Simulation summary

crystal  symmetry  case  method  remark  result
(100) HfSnGe2O8 surface  Cmmm, no. 65  film 9.7 angstroms in thickness  vdW-DF3-opt2  doubtful: it includes the strain energy of another functional's geometry  surface energy γ 1.32 J/m^2
(11-20) RbLiPdF6 surface  P312, no. 149  film 5.2 angstroms in thickness  DFT-r2SCAN  -  surface energy γ 0.83 J/m^2
L12 TiPt3  -  Sc substitutional on Pt (ScPt), Sc doping level: 8.33%  HSE12s  doubtful  DOS near E_F (about ±0.4 eV) 0.563 states/eV per atom
NaTmS2O8  P2_1/m, no. 11  -  DFT-PBEsol  doubtful: the gap is so narrow that the bands may be crossed or inverted  theoretical bandgap 0.07 eV
SrCaAuSi3  Fmmm, no. 69  neutral Sr-on-Ca antisite (SrCa), 24 atoms/cell  DFT-r2SCAN  -  DOS near E_F (about ±0.4 eV) 0.195 states/eV per atom
TiNbGaC  P-6m2  Si substituting for C, 12.5% Si  r2SCAN+D3(BJ)-ATM  -  DOS near E_F (about ±0.4 eV) 0.339 states/eV per atom
Ta2IrAl3  P6_3/mmc, no. 194  neutral Ir-on-Ta antisite (IrTa), 36-atom supercell, referenced to the pure elements  DFT-HSE06  doubtful: it includes the strain energy of another functional's geometry  formation energy E_f -0.05 eV
(10-10) Ti6N2O surface  P-31m, no. 162  film 8.9 angstroms in thickness  DFT-HSE06  -  DOS near E_F (about ±0.2 eV) 0.409 states/eV per atom
SrRhSn  P4/nmm  (100) surface, 13.4 Å film  HSEsol  doubtful: it includes the strain energy of another functional's geometry  surface energy γ 0.77 J/m^2
Mo3Co2NiSi3  P3m1  (11-20) surface, 7.6 Å film  DFT-PBEsol  -  surface energy γ 2.21 J/m^2
manganese aluminum  P4/mmm, no. 123  -  mBEEF  -  net magnetization 1.28 μB/atom
Mg3Rh2PdIn3  P-62m, no. 189  -  HISS  -  DOS near E_F (about ±0.4 eV) 0.329 states/eV per atom
wollastonite-type calcium metagermanate  -  -  HISS  -  theoretical largest eigenvalue gap in the neighborhood of the Fermi level 6.542 eV; theoretical E_LUMO − E_HOMO 6.542 eV
InGa5P2As4  Cm, no. 8  neutral Ga-on-As antisite (GaAs) (site 2 of 4), 36 atoms/cell  DFT-HSE06  doubtful  cell spin magnetic moment 0.000 μB
Rh4Sn3Sb  Pm, no. 6  neutral Sb monovacancy (VSb), 32 atoms/cell  DFT-PBEsol  -  DOS near E_F (about ±0.4 eV) 0.493 states/eV per atom
YPt2Cu2  I4/mmm  -  r2SCAN+SOC  -  DOS near E_F (about ±0.4 eV) 0.342 states/eV per atom